First-principles data

Compound & System & Theory & Remark & F–Cl bond length [Å] & Vertical position with respect to the top non-H surface atom prior to adsorption [Å] \\
\hline
non-crystalline Al$_{2}$O$_{3}$ carrying 7.2 OH per nm² of surface & F atom (in ClF; bonded to Cl) of reacted ClF3 (split into ClFO (with O from the slab, with no bond to the surface) and 2 × F (on Al)), adsorbed at an areal density of 0.90/nm² & r²SCAN+rVV10 & one small patch, and a learned potential made the glass; the surface is metastable, as it has a lower form; other products may be lower & 1.69 & 1.5 \\